Computed values

formula  space group  case  functional  remark  result
BaScO3  Pm-3m  -  r2SCAN+SOC  -  DOS within ~0.4 eV of EF 1.007 states/eV per atom
SrLaIr  P21/m  platinum substituting for iridium, 1 in 8  hybrid DFT (HSE06)  -  DOS within ~0.4 eV of EF 0.452 states/eV per atom
TiV7  R-3m  neutral vanadium-site vacancy (next to 1 Ti and 13 V), 32-atom cell  SOGGA  -  DOS within ~0.4 eV of EF 1.551 states/eV per atom
MgSc2Sn  P4/mmm  neutral magnesium-on-scandium antisite, 32-atom cell  hybrid DFT (HSE06)  -  DOS within ~0.4 eV of EF 0.703 states/eV per atom
L12 Fe3Pt  -  ruthenium substituting for platinum, 1 in 8  hybrid DFT (HSE06)  doubtful: the cells may be in different spin or electronic states, so their differences needn't come from the stated change  DOS within ~0.4 eV of EF 0.392 states/eV per atom; spin polarisation in the vicinity of the Fermi level -58.83 %; total spin moment ms of the cell 78.75 μ_B; largest single-site spin moment (m_max) 3.305 μ_B
Nb3MoCo8  P3m1  -  r2SCAN+rVV10  -  DOS within ~0.4 eV of EF 1.105 states/eV per atom; spin polarisation in the vicinity of the Fermi level -26.88 %; largest single-site spin moment (m_max) 1.825 μ_B
Nb6PdGa  Pm-3  neutral niobium-on-gallium antisite, 32-atom cell  r2SCAN+rVV10  -  DOS within ~0.4 eV of EF 1.077 states/eV per atom
Y3ZrIr8  Cm  Hf substituting for Y (next to 12 Ir, 1 Y and 3 Zr), 1 in 9  hybrid DFT (HSE06)  -  DOS within ~0.4 eV of EF 0.530 states/eV per atom
Mg5Si3  I4/mcm  Pb substituting for Si (5-fold site), 4.17% Pb  hybrid DFT (HSE06)  -  DOS within ~0.4 eV of EF 0.262 states/eV per atom
Ta10Ge5Si  I422  gallium substituting for germanium (9-fold site), 20% Ga  DFT (r2SCAN)  -  DOS within ~0.4 eV of EF 0.284 states/eV per atom
Pt4SSe5Te2  P3m1  arsenic substituting for tellurium (site 1 of 2), 1 in 6  rVV10  -  DOS within ~0.4 eV of EF 0.331 states/eV per atom
In5N2As3  Cm  carbon substituting for nitrogen, 1 in 6  WC  -  DOS within ~0.4 eV of EF 0.164 states/eV per atom
Y3PdNiCuAl3  P3  -  DFT (r2SCAN)  -  DOS within ~0.4 eV of EF 0.661 states/eV per atom
Pd3NiGe4  Pm  -  DFT (r2SCAN)  -  DOS within ~0.4 eV of EF 0.298 states/eV per atom
SrMg6Au4  P-6m2  neutral magnesium-site vacancy (11-fold site), 33-atom cell  DFT (r2SCAN)  -  DOS within ~0.4 eV of EF 0.398 states/eV per atom
Pd3S4  Fd-3m  selenium substituting for sulfur, 1 in 32  OFR2  -  DOS within ~0.4 eV of EF 0.449 states/eV per atom
Pt2CuAl3  P-4m2  lead substituting for aluminum (next to 4 Pt), 1 in 12  hybrid DFT (HSE06)  -  DOS within ~0.4 eV of EF 0.329 states/eV per atom
Sr3Ga2Al2  C2/m  thallium substituting for aluminum, 1 in 8  DFT (r2SCAN)  -  DOS within ~0.4 eV of EF 0.548 states/eV per atom
Y3PtAuAgIn3  P3  neutral H interstitial, 27-atom cell  optPBE-vdW  -  DOS within ~0.4 eV of EF 0.394 states/eV per atom
Pt2Si  P31m  Cr substituting for Si (site 1 of 2), 1 in 9  HSEsol  -  DOS within ~0.4 eV of EF 0.205 states/eV per atom; spin polarisation in the vicinity of the Fermi level 10.76 %; total spin moment ms of the cell 3.141 μ_B; largest single-site spin moment (m_max) 3.045 μ_B
VIrCoAl  F-43m  neutral iridium-on-aluminum antisite, 32-atom cell  DFT (PBEsol)  -  DOS within ~0.4 eV of EF 0.786 states/eV per atom; spin polarisation in the vicinity of the Fermi level 35.23 %; total spin moment ms of the cell 12.06 μ_B; largest single-site spin moment (m_max) 1.217 μ_B
TiWSi  Pnma  niobium substituting for titanium, 1 in 8  optB88-vdW  -  DOS within ~0.4 eV of EF 0.510 states/eV per atom
FeGa4Al  I4/mcm  indium substituting for aluminum, 1 in 4  DFT (PBEsol)  -  DOS within ~0.4 eV of EF 0.627 states/eV per atom
Sr2RuCoSi2  P-4m2  -  DFT (PBEsol)  -  DOS within ~0.4 eV of EF 0.586 states/eV per atom; VRH shear modulus G 29.79 GPa; VRH-averaged elastic modulus E 69.40 GPa; elastic stiffness coefficient c11 136.4 GPa; elastic stiffness coefficient c12 35.87 GPa; elastic stiffness coefficient c13 17.00 GPa